Simulation summary

We ran r2SCAN with HSE06 band edges on a Sb-on-C substitution (Sb_{C}) in silicon carbodiimide nitride in Aea2 (remark: the carriers may be the host's own; a charge may not be stable; this method missed its lab check) and found that its minimum stable charge q_min is -3 e.